Calculated properties

Si: the Si(001) surface with 4 Cl added and 2 Si removed, structure 103bd8 was studied in r2SCAN, where its energy change from the start equals -0.54 eV.